First-principles data

According to r²SCAN + spin-orbit coupling, Li<sub>2</sub>CeN<sub>2</sub> [P-3m1] (remark: The undoped crystal's own electrons and holes change the coefficient by 10 μV/K or more up to 10¹⁸ per cm³ at 900 K, and the second set's often at heavier doping and lower temperature too. Those values hang on the gap, and on giving electrons and holes the same relaxation time. r2SCAN usually makes a gap too narrow. HSE06 gives these bands a gap of 2.68 eV) has an undoped Seebeck coefficient α at 900 K (scattering rate ∝ DOS) of 776 μV/K.